DFT results

Task: estimate the HSE result for ScMnGe (P4/nmm).
Answer: electronic DOS in a window of about ±0.2 eV centered on the Fermi energy 0.350 states/eV per atom, spin polarization ratio near the Fermi energy -55.96 % and maximum spin magnetic moment on a single atom 3.842 μB